crystal & method & spacing [Å] \\
\hline
TiO$_{2}$(001) (anatase type) with an Ag(111) overlayer & r2SCAN+rVV10 & 2.34 \\
BaO-ended cubic perovskite-structured BaTiO$_{3}$(001) with a Ga(010) overlayer & r2SCAN+rVV10 & 3.05 \\